| Formula | Case | Functional | Remark | Stable charge with the Fermi level at the VBM of 4H-SiC [e] | Stable charge with the Fermi level at the CBM of 4H-SiC [e] |
|---|---|---|---|---|---|
| near-interface C interstitial in nitrided SiO2/4H-SiC on the polar faces | 5.9 Å into the 4H-SiC from interface 1, the Si face, (0001), of 4H-SiC against nitrided SiO2, bonded to 1 C + 2 Si at charge +2, bonded to 1 C + 3 Si at charge -2 | HISS | one site in one model; shallow levels aren't counted; its rebonding leaves an atom further out short of a bond | 2 | -2 |